delta′-niobium nitride in P63/mmc, #194; optB88-vdW; electronic density of states near the Fermi level (within about 0.4 eV): 0.220 states/eV per atom
HfZrTa2Ge2 in I4mm, #107; DFT-HSE06; electronic density of states near the Fermi level (within about 0.4 eV): 0.355 states/eV per atom
GeO2 (germanium dioxide) in Pna21, #33, (010) slab, 10.8 Å film; HSEsol; calculated minimum direct band gap: 4.033 eV [experiment: bulk GeO2 (rutile, P42/mnm): band gap 4.68 eV]
Sc3Ru2Ga in P4/mmm, #123; DFT-r2SCAN; length of lattice vector a: 3.264 angstrom; c-axis length: 9.638 angstrom; crystallographic density D_x: 6.579 g cm⁻³; mean nearest-neighbour distance: 2.770 angstrom; mean nearest-neighbour (NN) distance of scandium for a coordination number of 14: 2.999 angstrom
Li2NbVSe4 in P-6m2, #187; DFT-PBEsol; lowest ω_opt(Γ) (< 0 if imaginary): 48.88 cm-1
Gd3Pd3CdSn2 in Amm2, #38; DFT-r2SCAN; net spin moment: 2.45 μB/atom
BaCoSe2O8 in R-3, neutral F interstitial, 36-atom cell; DFT-PBEsol; total magnetic moment per cell: 10 μB; largest local spin magnetic moment μ_spin: 2.735 μB
AgSbTe2 in Fd-3m; DFT-PBEsol; formation enthalpy: -0.08 eV/atom [experiment: AgSbTe2 (Fm-3m): formation enthalpy -44.5 kJ/mol (298 K, EMF)]